Computed values

Within PET-OMat-S (machine-learned potential), Co3Ni5Si3Ge (space group Pm, No. 6) is found to have a ΔE_f of -0.4 eV per atom.
SbB2N3 (space group Cm, No. 8) was studied in DFT-LDA (remark: doubtful: it relaxed to a cell whose proportions differ from the given one's by over 8%), where its ΔE_f equals -0.6 eV per atom.
RbLiAu2 (space group P4/mmm) was studied in PET-MAD-S 1.6 (machine-learned potential), where its ΔE_f equals -0.3 eV per atom.
SrZn2Ga2 (space group P4/nmm) was studied in rSCAN (remark: doubtful: it includes the strain energy of another functional's geometry), where its ΔE_f equals -0.4 eV per atom.
Within PBE+D3(BJ), Zr4SSe6Te (space group P3m1, No. 156) is found to have a ΔE_f of -1.3 eV per atom.
Sn5Si3C4 (space group Pm) was studied in PET-OMat-S (machine-learned potential), where its ΔE_f equals 0.6 eV per atom.
Within DFT (PBEsol), Nb3Mo3Al2 (space group Pmm2, No. 25) is found to have a ΔE_f of -0.2 eV per atom.
Mg2Ga2O5 (space group P21/m) was studied in RPBE+D3 (remark: doubtful: it includes the strain energy of another functional's geometry), where its ΔE_f equals -2.1 eV per atom.
Cd3Mg4O7 (space group Imm2) was studied in DFT-LDA (remark: doubtful: it includes the strain energy of another functional's geometry), where its ΔE_f equals -2.0 eV per atom.
Within DFT (PBE), CdZnPt2F12 (space group P-1) is found to have a ΔE_f of -1.7 eV per atom.
Pb3HfZr2Se9 (space group P3m1) was studied in optB88-vdW (remark: doubtful: it includes the strain energy of another functional's geometry), where its ΔE_f equals -0.9 eV per atom.
Within SevenNet-0 (machine-learned potential), o-HfO2 (space group Pca21, No. 29) is found to have a ΔE_f of -3.6 eV per atom. Experiment gives HfO2 (phase not stated) a formation enthalpy of -273.6 kcal/mol (298.15 K, combustion calorimetry).